Calculated properties

LDA run on Pt₄Pd (space group C2/m) finished: N(E) within ~0.2 eV of EF = 1.818 states/eV per atom
RPBE run on PbCo2CO (space group Fmmm), on the lattice of BaCo2CO finished: N(E) within ~0.2 eV of EF = 0.520 states/eV per atom, spin polarisation near the Fermi level = -2.44 %, maximum site-projected spin moment = 0.157 Bohr magnetons
r2SCAN run on Li4Au2SnPb (space group R3m), on the lattice of Li4Au2GaPb finished: N(E) within ~0.2 eV of EF = 0.233 states/eV per atom
PBE run on NbSSe, sheet finished: N(E) within ~0.2 eV of EF = 0.880 states/eV per atom